Calculated properties

GeZnO<sub>2</sub> (space group Pmc2<sub>1</sub>) by PBEsol → CBM effective mass 0.84 m₀
NbLiO<sub>3</sub> (space group C2/m), +1% [010] uniaxial strain, lateral dimensions fixed by PBEsol (remark: doubtful) → CBM effective mass 3.47 m₀
As2Te3 (space group C2/m) by r2SCAN+rVV10 (remark: doubtful) → CBM effective mass 0.15 m₀; vs measured: electron mass 0.36 m_e (300 K)
TiSi4C5 (space group I-4m2) by r2SCAN (remark: doubtful) → CBM effective mass 1.66 m₀
ordered Mg<sub>0.5</sub>Hg<sub>0.5</sub>S (space group R3m) by rev-vdW-DF2 (remark: doubtful: the gap is so narrow that the bands may be inverted) → CBM effective mass 0.07 m₀
ordered Na<sub>0.5</sub>Li<sub>0.5</sub>S (space group P6<sub>3</sub>/mmc), +3% isotropic strain within the (0001) plane by PBEsol → CBM effective mass 0.42 m₀
GeSb2Se4 (space group R3m) by LDA (remark: doubtful: the gap is so narrow that the bands may be inverted) → CBM effective mass 0.15 m₀
NaCl-type TlBr by PBEsol → CBM effective mass 0.29 m₀; vs measured: TlBr (CsCl structure, Pm-3m): electron mass 0.525 m_e (polaron mass, R point)
ordered W<sub>0.5</sub>Mo<sub>0.5</sub>O<sub>3</sub> (space group Pmc2<sub>1</sub>), +0.5% isotropic strain within the (001) plane by rev-vdW-DF2 → CBM effective mass 0.86 m₀
SnZnCs<sub>6</sub>Te<sub>6</sub> (space group Cm) by PBEsol (remark: doubtful) → CBM effective mass 0.52 m₀
SnGeSSe (space group Pmc2<sub>1</sub>) by PW91 → CBM effective mass 0.31 m₀
AlBiO<sub>3</sub> (space group R3m) by TPSS → CBM effective mass 0.28 m₀
BiCuCl<sub>4</sub> (space group R-3m) by PBE → CBM effective mass 1.01 m₀
ZnMg<sub>3</sub>Si<sub>2</sub>O<sub>8</sub> (space group R-3m), +2.4% isotropic strain within the (0001) plane by PBEsol → CBM effective mass 0.32 m₀
PbGe<sub>2</sub>Te<sub>3</sub> (space group P-3m1) by PBEsol → CBM effective mass 0.08 m₀
TaGaCaSrO<sub>6</sub> (space group I-4), +3.6% isotropic strain within the (001) plane by PBEsol → CBM effective mass 0.83 m₀
SnHfO<sub>4</sub> (space group P2/c) by PBEsol → CBM effective mass 0.41 m₀
anti-CdCl2-type Cs<sub>2</sub>O, -1.2% isotropic strain within the (0001) plane by PBEsol → CBM effective mass 0.36 m₀
ordered Sc<sub>0.75</sub>In<sub>0.25</sub>N (space group Cmmm), +2% [001] uniaxial strain, lateral dimensions fixed by LDA → CBM effective mass 0.30 m₀
BeZn3S4 (space group P3m1), +2% biaxial strain in the (11-20) plane, other dimensions held by PBEsol+D3 → CBM effective mass 0.20 m₀
ScCdInO4 (space group Imma), +3% uniaxial strain along [100], other dimensions held by PBE → CBM effective mass 0.25 m₀
YPbPI2 (space group P-6m2, no. 187) by LDA → CBM effective mass 1.01 m₀
YNbO4 (space group I-4m2) by r2SCAN (remark: doubtful) → CBM effective mass 0.49 m₀
MoSTe, freestanding sheet, uniaxially strained by -1% along a shortest lattice vector by LDA (VWN) (remark: doubtful) → CBM effective mass 0.69 m₀